DFT results

At the r2SCAN, for its lowest face level, SrCaEr6Ir14Si14 (space group P4mm, #99) shows a surface energy of 0.37 J m-2 and a WF of 2.66 eV.

At the r2SCAN, for its lowest face level, CsMg2(BF4)5 (space group P-1, #2) shows a surface energy of 0.06 J m-2 and a surface IP of 8.99 eV.

At the r2SCAN, for its lowest face level, BaC3F (space group P-3m1, #164) shows a surface energy of 0.33 J m-2 and a WF of 1.32 eV.

According to r2SCAN, for its lowest face, Th3N4 (space group R-3m, #166) has a surface energy of 0.99 J m-2 and a surface IP of 3.50 eV.